{"formula": "Cu₄Ge₂Se₃S₃", "sg": "Pm, No. 6", "xc": "HSE06", "remark": "doubtful: it includes the strain energy of another functional's geometry", "energy relative to the Pmm2 ordering with 56% unlike pairs [meV per atom]": 250.1}